When KFeS2 in P21/c (element: Fe) is calculated with PBEsol+U+V, the average linear-response Hubbard U is 5.65 eV, the mean extended Hubbard parameter V for metal–ligand pairs (linear response) is 0.65 eV and the d-projected weight at the valence-band maximum (VBM) within PBEsol+U+V is 8 %. When ZnGeS2 in P63mc is calculated with r²SCAN, the magnetization M is 0.00 μ_B/atom.